Calculated properties

Formula, System, Method, Remark, Oxygen-17 isotropic hyperfine coupling (HFC) [MHz], Smallest-magnitude principal value of the ¹⁷O hyperfine tensor [MHz], ¹⁷O hyperfine tensor eigenvalue of second-largest magnitude [MHz], Largest-magnitude ¹⁷O A-tensor principal component [MHz]
In-Zn-O in the amorphous phase (In:Zn at. ratio 1:2), "O atom (neighbours Zn at 1.91 Å (which has 4 O), In at 2.20 Å (5 O), In at 2.21 Å (6 O), In at 2.26 Å (4 O); 1.77 Å from the defect) at an O vacancy (charge +1; the missing O was bonded to 1 In and 3 Zn; nearest metals Zn at 1.7 Å, In at 1.8 Å, Zn at 2.2 Å, Zn at 2.7 Å and In at 3.2 Å)", LAK on r2SCAN geometries, not checked against measurements; a learned potential made the glass; it may ionize in a larger cell; this form is never the stable one in HSE06, -98.0, -89.0, -89.0, -116
amorphous oxide with a metal composition of In:Ga:Zn = 2:1:1, "O atom (neighbours Ga at 1.85 Å (which has 3 O), Ga at 1.87 Å (4 O), In at 2.45 Å (5 O); 2.32 Å from the defect) at an O vacancy holding one H (charge 0; as H on metal; the missing O was bonded to 3 In and 1 Ga; nearest metals In at 1.8 Å, In at 2.4 Å, Ga at 2.5 Å, In at 3.5 Å and In at 3.6 Å)", LAK on r2SCAN geometries, not checked against measurements; a learned potential made the glass; this form is never the stable one in HSE06, -37.2, -22.7, -23.4, -65.6
In-Zn-O in the amorphous phase (In:Zn at. ratio 1:1), "O atom (neighbours Zn at 2.06 Å (which has 4 O), Zn at 2.15 Å (5 O), In at 2.18 Å (6 O), In at 2.28 Å (5 O); 2.84 Å from the defect) at an O vacancy (charge +1; the missing O was bonded to 2 In and 1 Zn; nearest metals In at 1.9 Å, In at 2.0 Å, Zn at 2.1 Å, Zn at 3.4 Å and Zn at 3.4 Å)", LAK on r2SCAN geometries, not checked against measurements; a learned potential made the glass; it may ionize in a larger cell; this form is never the stable one in HSE06, -77.0, -64.0, -65.0, -101
amorphous oxide with a metal composition of In:Ga:Zn = 2:1:2, "O atom (neighbours Ga at 1.85 Å (which has 3 O), Ga at 1.88 Å (5 O), Zn at 2.11 Å (4 O), Zn at 2.14 Å (5 O); 3.43 Å from the defect) at an O vacancy (charge +1; the missing O was bonded to 1 In, 1 Ga and 1 Zn; nearest metals Ga at 1.9 Å, Zn at 2.1 Å, Zn at 2.6 Å, In at 3.0 Å and Ga at 3.7 Å)", HSE06 on r2SCAN geometries, not checked against measurements; a learned potential made the glass; this form is never the stable one in HSE06, -31.6, -21.0, -21.2, -52.4
In-Ga-O in the amorphous phase (In:Ga at. ratio 3:1), "O atom (neighbours Ga at 1.92 Å (which has 4 O), Ga at 1.92 Å (3 O), In at 2.39 Å (7 O), In at 2.44 Å (6 O); 3.07 Å from the defect) at an O vacancy (charge +1; the missing O was bonded to 2 In and 1 Ga; nearest metals Ga at 1.8 Å, In at 2.5 Å, In at 2.6 Å, Ga at 2.9 Å and In at 3.6 Å)", DFT-r2SCAN, not checked against measurements; a learned potential made the glass; it may ionize in a larger cell; this form is never the stable one in HSE06, -44.6, -34.4, -34.5, -65.0
amorphous oxide with a metal composition of In:Ga:Zn = 2:1:3, "O atom (neighbours Zn at 1.99 Å (which has 4 O), Zn at 2.01 Å (4 O), In at 2.13 Å (6 O), In at 2.24 Å (5 O); 3.48 Å from the defect) at an O vacancy holding one H (charge 0; as H on metal; the missing O was bonded to 2 In, 1 Ga and 1 Zn; nearest metals In at 1.7 Å, In at 1.8 Å, Ga at 2.5 Å, Zn at 2.6 Å and Zn at 3.2 Å)", LAK on r2SCAN geometries, not checked against measurements; a learned potential made the glass; this form is never the stable one in HSE06, -28.8, -19.6, -19.8, -46.9
amorphous InGaZnO4, "O atom (neighbours Ga at 1.84 Å (which has 4 O), Ga at 1.97 Å (5 O), In at 2.28 Å (5 O), In at 2.45 Å (6 O); 2.19 Å from the defect) at an O vacancy (charge +1; the missing O was bonded to 1 In, 1 Ga and 1 Zn; nearest metals In at 1.9 Å, Zn at 2.1 Å, Ga at 2.3 Å, In at 3.0 Å and In at 3.4 Å)", HSE06 on r2SCAN geometries, not checked against measurements; a learned potential made the glass; it may ionize in a larger cell; this form is never the stable one in HSE06, -123, -110, -110, -150
amorphous In-Ga oxide (In:Ga = 1:2), "O atom (neighbours Ga at 1.81 Å (which has 4 O), In at 2.05 Å (6 O), In at 2.09 Å (3 O); 3.72 Å from the defect) at an O vacancy holding one H (charge 0; as H on metal; the missing O was bonded to 2 In and 1 Ga; nearest metals Ga at 1.8 Å, In at 2.2 Å, In at 2.3 Å, Ga at 3.0 Å and Ga at 3.4 Å)", LAK on r2SCAN geometries, not checked against measurements; a learned potential made the glass; this form is never the stable one in HSE06, -72.0, -58.0, -59.0, -98.0